{"formula": "2H-GaP", "case": "biaxially strained by -1.5% in the (112̄0) plane", "xc": "DFT-PBEsol", "strain energy Es [meV/atom]": 5.793, "mean in-plane stress (negative in compression) [GPa]": -2.865}
{"formula": "TiMnRhSn", "sg": "F4̄3m", "xc": "optB88-vdW", "lowest zone-center optical phonon frequency (negative if imaginary) [cm⁻¹]": 202.6}
{"formula": "GeP₂", "sg": "Pa3̄", "xc": "DFT-r2SCAN", "lowest zone-center optical phonon frequency (negative if imaginary) [cm⁻¹]": 95.30}
{"formula": "WCuAl", "sg": "P4/nmm", "xc": "AM05", "cell volume per atom [Å3/atom]": 14}